[DFT-r2SCAN] Ta5Nb6Pd (Immm), (001)-oriented surface, thickness t = 13.7 Å: mean nearest-neighbour (NN) spacing = 2.765 angstrom, height difference between the highest and lowest nuclei in the film = 11.41 angstrom, shortest interatomic distance = 2.726 angstrom
[N12] Mo2Se3Te (R3m), neutral Te vacancy, 24-atom cell, from the pure elements (remark: doubtful: it includes the strain energy of another functional's geometry): ΔEf = 2.56 eV